DFT results

Crystal	Space group	Case	Method	Remark	Result
trigonal MoRu₂	P3m1	Mn incorporated on the Mo sublattice (site 2 of 4), 8.33% Mn	vdW-DF3-opt2	-	density of states within about 0.4 eV of the Fermi level 0.922 states/eV per atom
trigonal BaTiV₂O₈(101̄0)	P3̄m1	4.8 Å film	r2SCAN	-	ionization energy 4.19 eV
hexagonal V₄AuC₂S	P6̄m2	neutral S on the Au site, 32-atom cell, from the pure elements	PET-MAD-S 1.6 (machine-learned potential)	-	formation energy -0.58 eV
trigonal RuNi	P3m1	Cu incorporated on the Ni sublattice (site 3 of 4), 25% Cu	optB88-vdW	-	density of states within about 0.4 eV of the Fermi level 1.181 states/eV per atom
tetragonal YAu₂Ga₂(100)	I4/mmm	6.0 Å film	rMS-RPBEl	-	density of states within about 0.2 eV of the Fermi level 0.660 states/eV per atom
monoclinic Sn₃Ge₄Si₅	Pm	As incorporated on the Ge sublattice (next to 2 Ge and 2 Si), 1 in 8	r2SCAN+SOC	doubtful: it includes the strain energy of another functional's geometry	substitution energy 0.42 eV
Mn2SCl2	C2/m	neutral S vacancy, 30-atom cell	r2SCAN+rVV10	-	mean outward shift of the defect site's first shell of neighbours -0.132 Å; largest shift of a host atom 0.182 Å
Ag3PSe4	P-43n	neutral P vacancy, 32-atom cell, from the pure elements	PBEsol	doubtful: the cell's symmetry or starting geometry may have kept it from a lower structure	formation energy 2.16 eV
tetragonal AgCuAl₂S₄(100)	I4̄2m	8.0 Å film	HSE06	doubtful: it includes the strain energy of another functional's geometry	surface energy 1.17 J/m²
TaW4	I4/m	(100) surface, 17.8 Å film	HSE06	doubtful: it includes the strain energy of another functional's geometry	surface energy 4.03 J/m²
monoclinic ordered Mg₀.₅Cd₁.₅SnO₄	Pm	neutral Cd on the Mg site, 56-atom cell	r2SCAN+D3(BJ)	-	theoretical widest gap near the Fermi level 1.544 eV; theoretical gap between filled and empty levels 1.544 eV
Ti₂WSi₂	-	(101)-oriented film, about 11 Å thick (on the ordered crystal's own axes)	PBEsol	-	lattice constant a 6.497 Å; lattice constant b 7.341 Å; mean distance to the nearest neighbour 2.456 Å; height between the outermost atoms 10.00 Å